With DFT-PBEsol, we obtain for Ba2CdC3N6 in C2/m a volume of 17.2 Å³/atom.
With DFT-PBEsol, we obtain for BeAg2I3Br in Cm a mean electronic relative permittivity of 4.574 and a long-wavelength refractive index (mean over directions) of 2.139.
With r2SCAN+D3(BJ)-ATM, we obtain for MgAg2GeO4 in I-4 an energy of formation of -1.49 eV/atom.
Calculations on CdBeSSe in Pmn21 with DFT-PBEsol (remark: without LO-TO splitting) yield a top optical phonon of 571 cm-1.
Calculations on Sc3Ni6ZnIn2 in Immm with r2SCAN+rVV10 (remark: doubtful: the average over energy may be far from the value at the Fermi level itself, and can even change the other way) yield a density of states within about 0.4 eV of the Fermi level of 0.644 states/eV per atom.
With PET-OMAD-S (machine-learned potential), we obtain for CaWO4 in I41/amd an elastic Debye temperature of 306.6 K. Measurements on CaWO4 (I41/a) find a Debye temperature of 246.5 K (from elastic constants extrapolated to 0 K, counting 2 ions (Ca, WO4) per formula unit).
Calculations on PtSi2 in Fm-3m with DFT-PBEsol yield a density of states within about 0.2 eV of the Fermi level of 0.297 states/eV per atom and a mean Fermi velocity of 6.537 10⁵ m/s.
Calculations on CdMg4O5 in I-4m2 with DD-r2SCANH yield a calculated band gap of 4.88 eV.
Calculations on CaSc2ZrO6 in R3 with r2SCAN+D3(BJ) yield a calculated smallest direct gap of 4.994 eV.
With DFT (r2SCAN), we obtain for TiNb2Mo in Fm-3m a calculated band gap of 0.00 eV.
With MS-PBEl, we obtain for AuCd2Ga in R3m (constrained to the AuIn2Ga lattice) a density of states within about 0.2 eV of the Fermi level of 0.375 states/eV per atom and a mean Fermi velocity of 10.37 10⁵ m/s.
Calculations on CaTi2Ir3 in P4/mmm with LDA+SOC yield a density of states within about 0.2 eV of the Fermi level of 0.584 states/eV per atom.
Calculations on HfSc3Ir2 in Fmm2 with DFT (LDA) (remark: doubtful: it includes the strain energy of another functional's geometry) yield an energy of formation of -0.74 eV/atom.
With DFT (r2SCAN), we obtain for In2AlGaAs2Sb2 in Pm (+1.5% (001) biaxial strain) a lowest optical phonon at the zone centre (negative if imaginary) of 45.34 cm⁻¹.
Calculations on VB4 in C2/m with DFT (LDA) yield a volume of 7.6 Å³/atom.
With DFT-PBEsol, we obtain for BaCa2La in P4/mmm an elastic Debye temperature of 162.2 K.